DFT results

Calculations on HgCs₂Po₂ (#12) (ε_[001] = +1.5%, uniaxial) with PBEsol (remark: without LO-TO splitting) yield a highest zone-center phonon frequency of 170 cm⁻¹.
With PBE0, we obtain for AlIn₅P₄Sb₂ (#156) (remark: doubtful: the run may have ended in a false, metastable or unconverged electronic or spin state) a calculated band gap of 0.40 eV.
With r2SCAN, we obtain for AgTe₂ (#15) a formation energy of -0.01 eV per atom.
Calculations on RhBaSi₂ (#166) with M06-SX yield a calculated band gap of 0.00 eV.